* B3 aluminum arsenide, Fe_Al center, q = -1, 4 unpaired spins: HSE Fe–As distance to the 4 nearest As neighbors 2.48 Å, longitudinal force constant ΦL(Fe–As) for the 4 As atoms nearest to Fe 5.2 eV/Å²